Simulation summary

formula, case, functional, remark, result
"initially bare diamond(100), with symmetric dimers (2×1), then modified (added F: 2.0 per nm²)", "recoil ejection of F from the surface, kick along the outward normal to the F atom, which has 1 F-C bond to the surface and is outermost, 1.01 nm² cell at 0 K, one trajectory after a recoil of 5.804 eV", r2SCAN molecular dynamics, -, height of the F atom above its initial position at 7.44 fs 0.53 angstrom; height of the F atom above its initial position at 17.06 fs 1.06 angstrom; height of the F atom above its initial position at 30.3 fs 1.57 angstrom; height of the F atom above its initial position at 45.85 fs 2.07 angstrom
(110)-oriented Si slab terminated with one H per top atom and then given 2.4 F-for-H substitutions per nm², "recoil ejection of F from the surface, kick along the outward normal to the F atom, which has 1 F-Si bond to the surface and is outermost, 1.25 nm² cell at 0 K, one trajectory after a recoil of 7.028 eV", r2SCAN molecular dynamics, -, height of the F atom above its initial position at 6.6 fs 0.54 angstrom; height of the F atom above its initial position at 14.26 fs 1.06 angstrom; height of the F atom above its initial position at 23.14 fs 1.57 angstrom; height of the F atom above its initial position at 33.64 fs 2.04 angstrom; height of the F atom above its initial position at 47.14 fs 2.55 angstrom; height of the F atom above its initial position at 62.14 fs 3.02 angstrom
surface obtained by adding 7.6 F atoms per nm² to bare Mo(100), "recoil ejection of F from the surface, kick along the outward normal to the F atom, which has 2 F-Mo bonds to the surface and lies 0.01 Å below the highest atom, 0.79 nm² cell at 0 K, one trajectory after a recoil of 6.058 eV", r2SCAN molecular dynamics, the fragment may still share charge with the slab where its flight was stopped, height of the F atom above its initial position at 7.08 fs 0.54 angstrom; height of the F atom above its initial position at 15.23 fs 1.07 angstrom; height of the F atom above its initial position at 23.38 fs 1.51 angstrom; height of the F atom above its initial position at 35.24 fs 2.04 angstrom